DFT results

Task: estimate the rev-vdW-DF2 result for Co(CH₃N(CH₃)CH₂CHN(CH₃)CH₃)Cl₂* → CoCl₂* + CH₃N(CH₃)CH₂CHN(CH₃)CH₃* on the Si-terminated CoSi₂(111) surface.
Answer: transition-state Co–N bond length for the bond being broken 3.53 Å, imaginary frequency of the transition state (magnitude, rigid slab) 105 cm⁻¹, Bader charge on the adsorbate in the transition state (net) -1.45 e and ZPE correction to the forward barrier -0.06 eV

Task: estimate the rev-vdW-DF2 result for the cleavage of the N,N'-dimethylacetamidinate ligand from CoO(Me-amd) adsorbed on Co(0001) (both fragments remaining adsorbed) (Me-amd: N,N'-dimethylacetamidinate) (remark: the saddle has no imaginary mode on a rigid slab).
Answer: transition-state Co–N bond length for the bond being broken 2.77 Å, Bader charge on the adsorbate in the transition state (net) -1.25 e and ZPE correction to the forward barrier -0.03 eV